DFT results

formula	space group	case	theory	remark	substitution energy [eV]
rhombohedral Mg₂Pt₃O₈	R3̄m, no. 166	In on the Mg site, 1 in 4	MACE-MPA-0 (machine-learned potential)	-	2.30
trigonal ordered Sn₀.₂Si₀.₈C	P3m1, no. 156	Ga on the Si site (site 1 of 4), 1 in 16	DFT (PBEsol)	-	1.86
rhombohedral PbGeSTe	R3m, no. 160	In on the Pb site, 1 in 7	DFT (PBEsol)	doubtful	0.42
orthorhombic Ga₂AlN₃	Cmc2₁, no. 36	Hg on the Al site, 1 in 4	DFT (PBEsol)	-	7.01